First-principles data

- low-density amorphous InGaZnO4 (4.75 g/cm³), O atom (neighbours In at 2.06 Å (which has 4 O), In at 2.16 Å (5 O), Zn at 2.16 Å (4 O), In at 2.34 Å (6 O); 2.42 Å from the defect) at an O vacancy (charge +2; the missing O was bonded to 2 In and 2 Zn; nearest metals Zn at 1.9 Å, Zn at 2.3 Å, In at 2.3 Å, In at 3.0 Å and Zn at 3.3 Å): LAK on r2SCAN geometries (remark: such values missed their lab check; a learned potential made the glass; the structure isn't a minimum in HSE06; includes a lasting rearrangement of the glass) electric quadrupole coupling constant C_Q of the O-17 nucleus 1.90 MHz, EFG tensor asymmetry 0.61